crystal & case & functional & remark & result \\
\hline
amorphous gallium zinc oxide with an atomic Ga:Zn ratio of 1:5 & Zn atom (bonded to 4 O at 1.92 to 2.01 Å), pristine, quenched model 4 & DFT (r2SCAN) & such values missed their lab check; a learned potential made the glass; the sign means little, as η is near 1 & ⁶⁷Zn quadrupole coupling C_Q (eQV_zz/h) -11.8 MHz; asymmetry parameter η of the electric field gradient tensor 0.92 \\
amorphous indium zinc oxide with an atomic In:Zn ratio of 1:5 & Zn atom (bonded to 4 O at 1.91 to 2.04 Å) (the higher in coupling of 2 such), pristine, quenched model 4 & HSE06 on r2SCAN geometries & such values missed their lab check; a learned potential made the glass & ⁶⁷Zn quadrupole coupling C_Q (eQV_zz/h) 23.7 MHz \\
amorphous In-Ga-Zn oxide (In:Ga:Zn = 5:1:3) & Zn atom (bonded to 5 O; 3.91 Å from the defect) at two interstitial H from a split H2 (charge 0; as one H on metal and a hydroxyl; the metals nearest to either H are Zn at 1.7 Å, Zn at 2.0 Å, In at 2.5 Å, In at 2.6 Å and In at 2.6 Å) & DFT (r2SCAN) & such values missed their lab check; a learned potential made the glass & ⁶⁷Zn quadrupole coupling C_Q (eQV_zz/h) 12.1 MHz; asymmetry parameter η of the electric field gradient tensor 0.41 \\
amorphous gallium zinc oxide with an atomic Ga:Zn ratio of 1:2 & Zn atom (bonded to 4 O; 2.66 Å from the defect) at interstitial H (charge -1; as a hydroxyl; nearest metals Ga at 2.5 Å, Zn at 2.6 Å, Zn at 2.7 Å, Zn at 2.8 Å and Ga at 2.8 Å) & LAK on r2SCAN geometries & such values missed their lab check; a learned potential made the glass; metals trap two of the electrons, and in HSE06 such forms are almost never as stable as charge +1 & ⁶⁷Zn quadrupole coupling C_Q (eQV_zz/h) 16.0 MHz \\
amorphous gallium zinc oxide with an atomic Ga:Zn ratio of 1:1 & Zn atom (bonded to 4 O; 3.80 Å from the defect) at an O vacancy (charge 0; the missing O was bonded to 2 Ga and 1 Zn; nearest metals Ga at 1.5 Å, Ga at 1.7 Å, Ga at 3.5 Å, Ga at 3.6 Å and Zn at 3.6 Å) & DFT (r2SCAN) & such values missed their lab check; a learned potential made the glass; includes a lasting rearrangement of the glass & ⁶⁷Zn quadrupole coupling C_Q (eQV_zz/h) 14.0 MHz; asymmetry parameter η of the electric field gradient tensor 0.75 \\
amorphous gallium zinc oxide with an atomic Ga:Zn ratio of 2:1 & Zn atom (bonded to 4 O; 3.35 Å from the defect) at interstitial H (charge -1; as a hydroxyl; nearest metals Ga at 2.5 Å, Ga at 2.5 Å, Ga at 2.6 Å, Ga at 3.0 Å and Ga at 3.1 Å) & LAK on r2SCAN geometries & such values missed their lab check; a learned potential made the glass; metals trap two of the electrons; includes a lasting rearrangement of the glass & ⁶⁷Zn quadrupole coupling C_Q (eQV_zz/h) 17.3 MHz \\
amorphous In-Ga-Zn oxide (In:Ga:Zn = 1:3:6) & Zn atom (bonded to 5 O at 1.97 to 2.14 Å), defect-free, quenched sample 5 & HSE06 on r2SCAN geometries & such values missed their lab check; a learned potential made the glass & ⁶⁷Zn quadrupole coupling C_Q (eQV_zz/h) 6.1 MHz \\
amorphous multicomponent oxide with In, Ga and Zn cations in a mole ratio of 1:1:4 & Zn atom (bonded to 4 O; 2.59 Å from the defect) at interstitial H (charge +1; as a hydroxyl; nearest metals Zn at 2.4 Å, Zn at 2.4 Å, Zn at 2.4 Å, Zn at 2.6 Å and In at 2.7 Å) & DFT (r2SCAN) & such values missed their lab check; a learned potential made the glass; includes a lasting rearrangement of the glass & ⁶⁷Zn quadrupole coupling C_Q (eQV_zz/h) 26.3 MHz; asymmetry parameter η of the electric field gradient tensor 0.53 \\
amorphous multicomponent oxide with In, Ga and Zn cations in a mole ratio of 1:2:1 & Zn atom (bonded to 4 O at 1.91 to 2.03 Å), pristine, quenched model 8 & DFT (r2SCAN) & such values missed their lab check; a learned potential made the glass & ⁶⁷Zn quadrupole coupling C_Q (eQV_zz/h) 31.0 MHz; asymmetry parameter η of the electric field gradient tensor 0.24 \\
amorphous In-Ga-Zn oxide (In:Ga:Zn = 1:4:1) & Zn atom (bonded to 4 O; to 5 O without the defect; 3.76 Å from the defect) at interstitial H (charge -1; as a hydroxyl; nearest metals In at 2.4 Å, Ga at 2.5 Å, Ga at 2.7 Å, In at 2.8 Å and In at 2.8 Å) & LAK on r2SCAN geometries & such values missed their lab check; a learned potential made the glass; metals trap two of the electrons, and in HSE06 such forms are almost never as stable as charge +1; includes a lasting rearrangement of the glass & ⁶⁷Zn quadrupole coupling C_Q (eQV_zz/h) 13.2 MHz \\
melt-quenched amorphous InGaZnO$_4$ (quench rate 3 K/ps) & Zn atom (bonded to 5 O; to 4 O without the defect; 3.72 Å from the defect) at an O vacancy (charge +2; the missing O was bonded to 2 In and 1 Ga; nearest metals In at 2.0 Å, Ga at 2.1 Å, Ga at 2.5 Å, In at 2.7 Å and Ga at 3.3 Å) & HSE06 on r2SCAN geometries & such values missed their lab check; a learned potential made the glass & ⁶⁷Zn quadrupole coupling C_Q (eQV_zz/h) 15.1 MHz \\
amorphous multicomponent oxide with In, Ga and Zn cations in a mole ratio of 2:1:2 & Zn atom (bonded to 3 O; to 4 O without the defect; 2.34 Å from the defect) at an O vacancy holding two H (charge +2; as one H on metal and a hydroxyl; the missing O was bonded to 2 In and 1 Zn; nearest metals In at 1.8 Å, Zn at 2.5 Å, Zn at 2.7 Å, In at 2.8 Å and Zn at 3.2 Å) & LAK on r2SCAN geometries & such values missed their lab check; a learned potential made the glass; the structure isn't a minimum in HSE06; includes a lasting rearrangement of the glass & ⁶⁷Zn quadrupole coupling C_Q (eQV_zz/h) 51.9 MHz \\
amorphous multicomponent oxide with In, Ga and Zn cations in a mole ratio of 3:2:1 & Zn atom (bonded to 4 O; 3.37 Å from the defect) at interstitial H (charge -1; as a hydroxyl; nearest metals Ga at 2.4 Å, Ga at 2.5 Å, In at 2.6 Å, In at 2.9 Å and Ga at 3.3 Å) & DFT (r2SCAN) & such values missed their lab check; a learned potential made the glass; metals trap two of the electrons, and in HSE06 such forms are almost never as stable as charge +1 & ⁶⁷Zn quadrupole coupling C_Q (eQV_zz/h) 29.1 MHz; asymmetry parameter η of the electric field gradient tensor 0.61 \\
amorphous multicomponent oxide with In, Ga and Zn cations in a mole ratio of 3:1:1 & Zn atom (bonded to 4 O; 2.51 Å from the defect) at interstitial H (charge -1; as a hydroxyl; nearest metals Zn at 2.5 Å, In at 2.6 Å, In at 2.6 Å, Ga at 2.6 Å and In at 2.9 Å) & LAK on r2SCAN geometries & such values missed their lab check; a learned potential made the glass; metals trap two of the electrons, and in HSE06 such forms are almost never as stable as charge +1; includes a lasting rearrangement of the glass & ⁶⁷Zn quadrupole coupling C_Q (eQV_zz/h) -23.8 MHz \\
amorphous indium zinc oxide with an atomic In:Zn ratio of 1:3 & Zn atom (bonded to 4 O; 2.84 Å from the defect) at interstitial H (charge -1; as a hydroxyl; nearest metals In at 2.5 Å, Zn at 2.5 Å, Zn at 2.6 Å, Zn at 2.6 Å and Zn at 2.7 Å) & DFT (r2SCAN) & such values missed their lab check; a learned potential made the glass; it may ionize in a larger cell; metals trap two of the electrons, and in HSE06 such forms are almost never as stable as charge +1; includes a lasting rearrangement of the glass & ⁶⁷Zn quadrupole coupling C_Q (eQV_zz/h) 18.0 MHz; asymmetry parameter η of the electric field gradient tensor 0.83 \\
amorphous indium zinc oxide with an atomic In:Zn ratio of 1:1 & Zn atom (bonded to 4 O; 3.52 Å from the defect) at an O vacancy with one H 4.6 Å away (charge -1; as H on metal; the missing O was bonded to 3 In and 1 Zn; the metals nearest to the vacant site are In at 1.7 Å, In at 2.3 Å, In at 2.5 Å, In at 2.5 Å and Zn at 3.5 Å) & LAK on r2SCAN geometries & such values missed their lab check; a learned potential made the glass; it may ionize in a larger cell; metals trap two of the electrons, and in HSE06 such forms are almost never as stable as charge +1 & ⁶⁷Zn quadrupole coupling C_Q (eQV_zz/h) 25.1 MHz \\